Computed values

| crystal | space group | case | theory | remark | result |
|---|---|---|---|---|---|
| Mn₂ZnZr₃ | P4/mmm, tetragonal | (1 0 1) facet, 9.1 Å thick | PBEsol | - | average nearest-neighbor distance 2.679 Å; vertical distance between the film's topmost and bottommost nuclei 8.282 Å; separation of the closest pair of atoms 2.497 Å |
| Ge₂Mg₄PdPt | P6̄m2, hexagonal | - | MS-B86bl | - | near-Fermi-level density of states (DOS, window half-width ≈ 0.2 eV) 0.239 states/eV per atom |
| Au₄Pt | I4/m, tetragonal | (1 0 1) facet, 6.9 Å thick | BEEF-vdW | - | near-Fermi-level density of states (DOS, window half-width ≈ 0.2 eV) 0.337 states/eV per atom |
| SrPdZnGa2 | I-4m2 | (100) surface, 8.7 Å film | r2SCAN+D3(BJ) | - | work function Φ 3.78 eV |
| Bi₃Ga₂SbTe₉ | Cm, monoclinic | free-standing 2D crystal, 2 ML | rVV10 | - | cleavage energy E_cl 0.41 J m⁻² |
| Al₃Au₄InTi₄ | Imm2, orthorhombic | - | SG4 | - | alloy formation enthalpy from the P63/mmc parent compounds TiAuAl and TiAuIn 7.333 meV/atom |
| GaMn₂Zn₅ | Pbam, orthorhombic | neutral Zn monovacancy (V_Zn) (site 3 of 3), 32-atom simulation cell | PBEsol | - | near-Fermi-level density of states (DOS, window half-width ≈ 0.4 eV) 0.513 states/eV per atom; spin polarization near the Fermi level -13.67 %; total spin moment m_s of the cell 19.74 μ_B; max. atomic spin moment m_s 2.703 μ_B |
| ClSSc | Pmmn, orthorhombic | - | PBEsol | - | calculated E_gap 1.96 eV |
| BrCoTe | Pmmn, orthorhombic | - | r2SCAN+rVV10 | doubtful | near-Fermi-level density of states (DOS, window half-width ≈ 0.2 eV) 0.299 states/eV per atom; spin polarization near the Fermi level 6.58 % |
| InGa5Sb3Bi2As | Pmm2 | - | PET-MAD-S 1.6 (machine-learned potential) | - | Hill shear modulus 27.07 GPa; Young's modulus (Voigt–Reuss–Hill average) 67.90 GPa; highest zone-center phonon frequency of the computed cell 237.3 cm-1; alloy formation enthalpy from the Pmm2 parent compounds InGa₅Sb₃As₃ and InGa₅Sb₃Bi₃ 7.588 meV/atom; isotropic Poisson ratio (VRH) 0.254; v_L (polycrystal) 3.659 km/s |
| NTa₂Zr | P4/nmm, tetragonal | (1 0 0) facet, 8.2 Å thick | r2SCAN | - | surface energy 2.67 J m⁻² |
| CaSi₂SrZn₂ | P3̄m1, trigonal | (112̄0) facet, 10.5 Å thick | PET-OMat-S (machine-learned potential) | - | surface energy 0.94 J m⁻² |
| 2H-NbS₂ | P6₃/mmc, hexagonal | Ru replacing Nb (Ru_Nb), 1 of 8 replaced | GFN1-xTB (tight binding) | doubtful: it relaxed to a cell whose proportions differ from the given one's by over 8% | near-Fermi-level density of states (DOS, window half-width ≈ 0.4 eV) 0.774 states/eV per atom |
| HfNbTa | I4mm, tetragonal | - | PBEsol | - | cell volume per atom 18.9 Å3/atom |
| eta-Mn₃N₂ | - | (1 1 0) facet, 7.9 Å thick | PBEsol | not the ground state | net magnetization 1.27 μB per atom |
| AlMgNiPt | F4̄3m, cubic | (1 1 0) facet, 12.8 Å thick | r2SCAN | - | average nearest-neighbor distance 2.559 Å; vertical distance between the film's topmost and bottommost nuclei 11.26 Å; separation of the closest pair of atoms 2.460 Å |
| Al₂InSb₃ | Cc, monoclinic | (0 1 0) facet, 20.0 Å thick | r2SCAN | - | surface energy 0.56 J m⁻² |
| LaRhAsF | P4/nmm | (101) surface, 10.9 Å film | OFR2 | doubtful: it includes the strain energy of another functional's geometry | surface energy 1.14 J m⁻² |
| AlNbNiRu | F4̄3m, cubic | (1 1 0) facet, 4.3 Å thick | BLYP | doubtful: it includes the strain energy of another functional's geometry | surface energy 1.46 J m⁻² |
| Mo₃W | Fm3̄m, cubic | - | PBEsol | - | cell volume per atom 15.4 Å3/atom |
| AsS₂Sb₂ | C2/m, monoclinic | - | HISS+SOC | - | calculated min. direct gap 0.921 eV |
| Mn₈Si | I4/mmm, tetragonal | neutral Mn monovacancy (V_Mn) (next to 10 Mn and 2 Si), 27-atom simulation cell | r2SCAN | doubtful | average nearest-neighbor outward relaxation at the defect site -0.073 Å; largest displacement of a host atom 0.220 Å |
| CdSn4Te5 | I4/mmm | (100) surface, 8.8 Å film | HSE06 | doubtful: it includes the strain energy of another functional's geometry | surface energy 0.15 J m⁻² |
| NbPd₄Pt | Cmmm, orthorhombic | - | r2SCAN-L | doubtful: it includes the strain energy of another functional's geometry | E_f -0.37 eV per atom |